Computed values

PBEsol predicts that Mg2BiI in P4/mmm, no. 123 has a volume of 28.1 Å³ per atom.